{"formula": "bare W(110) versus amorphous SiO2 with 4.1 OH per nm²", "case": "initial uptake of tetrakis(dimethylamido)zirconium after the inhibitor (dimethylamino)trimethylsilane (100 Pa; a full layer wherever it stays), precursor at 10 Pa", "xc": "transition-state theory on optB88-vdW//r2SCAN+rVV10 (no better than guessing on published processes)", "remark": "r2SCAN+rVV10 missed its lab check on sticking probabilities; first steps on ideal surfaces, not a film's selectivity; one patch of a glass that a learned potential made; the slab has a lower form; this approach missed its lab check on selectivity; uptake on SiO2 may be too high; uptake on W(110) may be too high", "log10 of the uptake rate ratio of W(110) to SiO₂ at 150 °C": 6.7, "log10 of the uptake rate ratio of W(110) to SiO₂ at 250 °C": 5.2}